Calculated properties

At the PBEsol level, Ge2Bi2SeTe4 (Cm) (remark: doubtful: the gap is so narrow that the bands may be inverted) shows a m_h* (harmonic average over directions) of 0.099 mₑ. At the PBE0@PBE level, InAlO3 (Cm) shows a computed minimum vertical band gap of 4.258 eV. At the WC level, Fe3Ni4Hg intermetallic (Pmmm) ((001) biaxial strain, ε = +1.6%) shows a DOS within ~0.2 eV of E_F of 0.805 states/eV per atom, a spin polarisation of the electronic states near the Fermi level of -54.76 % and a largest local magnetic moment (spin contribution) of 2.792 μ_B. At the PBE level, Pt2In3Al intermetallic (Cmmm) shows a DOS within ~0.4 eV of E_F of 0.394 states/eV per atom. At the SevenNet-0 (machine-learned potential) level, KAsCO (R3m) (remark: without LO-TO splitting) shows a highest-frequency Γ mode without LO–TO splitting of 1943 1/cm. At the PBE level, chromium iridium silicide (Cr4Ir7Si6) (Im-3m) shows a unit cell dimension a of 7.874 Å. According to r²SCAN, indium gallium aluminum nitride (In3GaAl2N6) (P3m1) ((10-10) biaxial strain, ε = +0.5%) has a cell parameter along the c axis of 16.45 Å, a calculated density of 5.783 g/cc, a mean NN distance of 1.993 Å, a shortest Al–X distance (X in the first shell) of 1.881 Å, a longest Al bond length in the first coordination shell of 2.005 Å and a lattice strain Δd/d_0 of the (10-10) planes of -0.389 %. According to MACE-MPA-0 (machine-learned potential), barium titanium ruthenium oxide (Ba2TiRuO6) (P4/mmm) has a lowest zone-center optical phonon frequency (negative if imaginary) of -193.1 1/cm. According to PBEsol, rock-salt thallium(I) iodide has a m_h* (harmonic average over directions) of 0.305 mₑ. According to PBE, a sheet of molybdenum diselenide (biaxial in-plane strain ε = +1.5%) has a ΔE vs. the undeformed cell of 5.402 meV atom⁻¹ and an avg. in-plane σ_2D (tension > 0) of 1.860 N/m. At the PBE level, Ge3Sn (Cm) shows a mean atomic volume of 27 Å³/atom. At the optB88-vdW level, Sr2TiSnO6 (I4/m) (+2.4% biaxial strain in the (001) plane) shows a computed E_gap of 2.4 eV. Experiment gives unstrained AlAs (zincblende, F-43m) a static permittivity of 10.1 (300 K). According to PBEsol, aluminum arsenide ((110) biaxial strain, ε = -4.5%) has a static relative permittivity of 11. At the HSE06@PBE level, a sheet of BiSbTe3 (biaxial in-plane strain ε = +3%) shows an electron affinity of 4.6 eV. At the rVV10 level, Ga2Al4N3Sb3 (P3m1) shows a mean atomic volume of 18 Å³/atom. At the PBEsol level, AgInP2C2 (P-3m1) (under 3 GPa) shows a mean atomic volume of 14 Å³/atom.